monoclinic MgNiZn₁₁ in C2/m was studied in r²SCAN, where its PDOS(E_F) of nickel 3d orbitals per eV per atom of Ni equals 0.45 and its PDOS(E_F) of zinc 3d orbitals per eV per atom of Zn equals 0.008.

trigonal AgAuNb₂Se₄ in P-3m1 was studied in r²SCAN, where its PDOS(E_F) of silver 4d orbitals per eV per atom of Ag equals 0.010, its PDOS(E_F) of gold 5d orbitals per eV per atom of Au equals 0.014, its PDOS(E_F) of niobium 4d orbitals per eV per atom of Nb equals 0.34 and its PDOS(E_F) of selenium 4p orbitals per eV per atom of Se equals 0.033.